First-principles data

We ran PBEsol ΔSCF on r²SCAN+rVV10 geometries on a surface O atom (bonded to H and 3 Zn; donating an H bond to O; 1.7 Å below the adsorbate-free surface's top heavy atom) beside reacted acetic acid (split into C2H3O2 (on Zn) and H (on O)) on hydroxylated wurtzite ZnO(10-10) bearing terminal OH, bridging OH and H2O at 3.0, 3.0 and 3.0 per nm² respectively (surface coverage 0.75 nm⁻²) (remark: other products may be lower) and found that its O 1s core-level binding energy (CLBE, from the surface's pre-adsorption vacuum level, aligned to one measured peak) is 536.38 eV and its E_B(O 1s) − E_B(substrate O 1s) is 1.33 eV.
We ran r²SCAN on HSE06 geometries on S_{O} in hafnium zirconate (HfZrO4) in Pc (polar orthorhombic phase, Hf and Zr in alternate (001) planes, charge +1, spin 1/2, on the O site with 2 Hf and 1 Zr at a mean 2.11 Å, about C1 symmetry, nucleus: S with 2 Hf at 2.37 to 2.47 Å, 1 Zr at 2.50 Å and 2 O at 2.60 to 2.65 Å, part of the defect and with the most spin) (remark: this charge is never the stable one) and found that its e²Qq/h of ³³S is -33.5 MHz and its ∫(ρ↑ − ρ↓) dV over the atom's Voronoi cell is 0.610 electrons.
When the gas-phase protolysis Hf(N(CH3)2)3Cp + HI → Hf(N(CH3)2)3I + CpH is calculated with transition-state theory with Eckart tunneling on r²SCAN-D4//ωB97X-D3(BJ) (remark: the same calculation in ωB97M-V missed its lab check on rates; a far lower saddle may exist), the log10 of the high-pressure-limit rate constant (cm³ molecule⁻¹ s⁻¹) at 100 °C is -27.7, the log10 of the high-pressure-limit rate constant (cm³ molecule⁻¹ s⁻¹) at 200 °C is -24.8, the log10 of the high-pressure-limit rate constant (cm³ molecule⁻¹ s⁻¹) at 300 °C is -22.9 and the log10 of the high-pressure-limit rate constant (cm³ molecule⁻¹ s⁻¹) at 400 °C is -21.5.
We ran hybrid DFT (HSE06) on the Be_{Ga}-Mg_{Ga} complex in wurtzite gallium mononitride in P63mc (charge -1, spin 1/2, about C1 symmetry, nucleus: Ga with 4 N at 1.94 to 1.96 Å, 3.44 Å from the atom with the most spin) (remark: the sign means little, as η is near 1) and found that its C_Q(⁶⁹Ga) is -6.11 MHz and its electric field gradient asymmetry parameter is 0.92.
We ran DFT (PBEsol) on the band of the antisymmetric deformation of SiH3 bonded to C (2 modes per cell) at the reacting site after the step Si2H6(g) → SiH3* + SiH3* (at the two atoms of one dimer (bare Si and bare C)) on Si(001)-(2×1) surface terminated with hydrogen except at the reaction site (simulation cell of 2.4 nm²) (remark: not checked against measurements; the product may have lower forms) and found that its absolute IR intensity A per cell (E-field perpendicular to the surface) is 7.0 km/mol.
When O interstitial near the interfaces of HfO2 on SiO2 on Si(110) (3.5 Å into the amorphous HfO2 from interface 3, the second interface of SiO2 with HfO2, bonded to 1 Hf + 1 Si at charge 0, bonded to 2 Hf + 1 Si at charge -2) is calculated with TASK (remark: one site in one model; one charge is only metastable; the defect moves or rebonds away from this site; its depth differs with its charge; the same calculation in HSE06 missed its lab check), the defect level (0/-2) above E_V of silicon is -0.52 eV.
We ran PBEsol on r²SCAN+rVV10 geometries on a shorted PbTiO3-based FeCAP (P4mm phase, (001) orientation) with Cr(001) electrodes (16 cation planes thick, ending in TiO2 below and PbO above, bcc Cr strained to fit the film, abrupt single-domain model, polarized away from the top interface) (remark: the same calculation in HSE06 missed its lab check; sensitive to the k-mesh; carriers spilled into the film in r2SCAN+rVV10, so barriers and fields reflect a pinned band edge, not the interface) and found that its φ_Bn at the interface where P points from the electrode into the film is -0.11 eV, its electron Schottky barrier height with polarization pointing toward the interface is -0.20 eV, its hole barrier Φ_h at the interface with negative bound polarization charge is 1.78 eV and its hole Schottky barrier height with polarization pointing toward the interface is 1.87 eV.
When a Ga dangling bond (backed by three N) near the interface of SiO2 on the polar faces of Al0.25Ga0.75N (0.6 Å into the Al0.25Ga0.75N from interface 1, the metal face, (0001), of Al0.25Ga0.75N against SiO2, total charge 0, reaction: Ga• + H2O → Ga-OH + H) is calculated with LC-ωPBE (remark: one path at one site in one model; the released atom ends up bonded, not free; not checked against measurements), the IS energy referenced to the separated reactants, neutral dangling bond and gas-phase H2O is -2.21 eV and the transition-state energy, E_TS, with the bare neutral dangling bond and H2O in the gas phase as the energy zero is -0.30 eV.
When oxidation by aqueous peracetic acid (PAA) of the Si-H bond in silicon modeled as a SiH(SiH3)(OH)-H cluster (1 M etchant, +3 explicit H2O, multi-step oxidation) is calculated with LC-ωPBE-D3(BJ)/SMD//B3LYP-D4 (remark: this method missed its lab check; in ωB97M-V/SMD it lies below a neighboring minimum, so is no barrier from that side), the relative Gibbs free energy of TS1 (Si-O bond forming and 2 H transfers, 25 °C, separated reactants set to zero) is 66.4 kJ mol⁻¹.
We ran DD-PBE0 on HSE06 geometries on Al on La's site next to interstitial O in hexagonal La2O3 in P-3m1 (charge +1, spin 1/2, about C1 symmetry, nucleus: La with 8 O at 2.31 to 2.97 Å, 2.97 Å from the atom with the most spin) and found that its ∫(ρ↑ − ρ↓) dV over the atom's Voronoi cell is -0.003 electrons.
When Hf on Si's site next to interstitial K in alpha-quartz SiO2 in P3221 (charge +1) is calculated with DFT (r2SCAN), the net Bader charge of one oxygen atom located 5.0 Å from the centre of the defect is -1.62 e.
When cleavage of adsorbed RuO2 into adsorbed RuO and O on RuAl(110) is calculated with non-spin-polarized r²SCAN+rVV10//rev-vdW-DF2 in VASP (remark: the same calculation in rev-vdW-DF2 missed its lab check; these minima needn't be the lowest), the E_a (forward, from the last local minimum before the TS) is 0.161 eV and the barrier of the reverse reaction from the nearest minimum on the product side of the transition state is 0.006 eV.
We ran transition-state theory with Eckart tunneling on r²SCAN-D4//ωB97X-D3(BJ) on the gas-phase reaction Hf(CH3)2Cp2 + HOSiH2OSiH2OH → Hf(OSiH2OSiH2OH)(CH3)Cp2 + CH4 (path: direct proton transfer from the second OH; second reactant: a molecular model of a pair of neighbouring silanols; surface modeled: silica) (remark: not checked against measurements) and found that its log10 of the high-pressure-limit rate constant (cm³ molecule⁻¹ s⁻¹) at 100 °C is -18.0, its log10 of the high-pressure-limit rate constant (cm³ molecule⁻¹ s⁻¹) at 200 °C is -17.9, its log10 of the high-pressure-limit rate constant (cm³ molecule⁻¹ s⁻¹) at 300 °C is -17.9 and its log10 of the high-pressure-limit rate constant (cm³ molecule⁻¹ s⁻¹) at 400 °C is -17.8.
We ran DFT (r2SCAN) on lithium- and zirconium-codoped wurtzite GaN, with 8.33% and 16.7% of cation sites occupied, respectively (fully relaxed Ga36Zr8Li4N48 supercell, one special quasi-random structure) (remark: the same calculation in HSE06 missed its lab check) and found that its calculated bandgap (counting any defect levels) is 1.60 eV.
When the reaction HfNF3* + H* → HfNF2* + HF* on Hf/N-terminated HfN(100) is calculated with harmonic transition-state theory on RPBE//rev-vdW-DF2 (remark: a much lower path may exist; the saddle is mainly another motion than the bond's breaking; a reactant or product has no intact minimum), the lg(k_f/s⁻¹) at 200 °C, site-normalised, unit coverages is -19.4, the lg(k_f/s⁻¹) at 300 °C, site-normalised, unit coverages is -13.5 and the lg(k_f/s⁻¹) at 400 °C, site-normalised, unit coverages is -9.3.
We ran DFT (LDA) on antipolar Pbca-HfO2 with 6.25% of the host cations replaced by gadolinium and 1.56% of the oxygen sites left vacant to compensate (in-plane lattice fixed to the polar phase's (001) plane at -3% biaxial strain, most stable orientation of this phase, one Hf30Gd2O63 special quasirandom structure) (remark: not checked against measurements) and found that its shortest edge length of the pseudo-cubic unit cell is 4.846 Å, its intermediate axis length of the pseudocubic unit cell is 5.043 Å and its longest pseudocubic lattice parameter is 5.248 Å.